[DFT-HSE06] rock salt MgO, cadmium-for-magnesium substitution, charge +1, spin 1/2, about D2h symmetry, nucleus: Mg with 6 O at 2.06 to 2.15 Å, 2.15 Å from the atom with the most spin, mean of 4 alike (remark: the isotropic part lacks core polarization): isotropic ²⁵Mg hyperfine coupling a = 1.13 MHz, axial ²⁵Mg hyperfine coupling b (A∥ = a + 2b) = 0.07 MHz